Calculated properties

We ran DFT (r2SCAN) on LaCu₅Sn in Pnma, no. 62 and found that its density is 8.48 g/cc, its decomposition energy (negative if stable) is 30 meV/atom, its cohesive energy of the solid is 4.07 eV atom⁻¹ and its density of states at the Fermi level is 0.28 per eV per atom.
When the (11-20) face of MgAl₂Te₄ in P6₃mc, no. 186 is calculated with r2SCAN+rVV10, the E_surf is 0.4 J/m².